A (100)-cut slab of SrCdGeTe₄ (slab thickness of about 13 Å, indexed in the ordered cell, Te atoms nearest the surface replaced with Se) was studied in HSE06@PBE, where its computed minimum direct band gap equals 1.258 eV. Within DFT (PBE), Cs₂CdClF₃ in Immm, No. 71 is found to have a formation energy from the elements of -2.24 eV/atom. Na₂AgIn₃S₆ in C2/m, No. 12 was studied in DFT (PBEsol), where its a-axis lattice constant equals 6.548 Å, its unit cell dimension b equals 11.33 Å and its unit-cell edge length c equals 6.848 Å. Within DFT-LDA, a (11-20) slab of RuIr in P-6m2, No. 187 (9.5 Å thick film) is found to have a vacuum work function of 4.70 eV. FeBC in P63mc was studied in DFT (PBEsol), where its net magnetization equals 0.86 Bohr magnetons per atom. Within PBEsol+D3(BJ), ordered Cd₀.₅Hg₀.₅Br₂ in C2/m, No. 12 is found to have a computed VBM–CBM gap of 1.68 eV. A (001) slab of MgFe₂O₃ in I4/mmm, No. 139 (19.3 Å thick film) was studied in DFT (PBE), where its vacuum work function equals 3.30 eV. Within WC, YInAsBr3 in Pmmm is found to have a V/N of 30.4 A^3/atom.